## 1.15 µm of Al3InAs4, doped to 1e15 cm⁻³
VASP (mBJ) results
VBR: 57.8 V
electron ionisation threshold energy: 3.15 eV
field strength for a hole impact ionisation rate of 10⁴ per cm: 0.587 MV/cm

## Pt Σ5(310) with B
PBE results
grain boundary energy per unit area: 0.335 J m-2
GB embrittlement potency: 0.086 eV per solute
segregation energy of the most weakly bound segregant: -0.878 eV
grain boundary excess length: 0.623 angstrom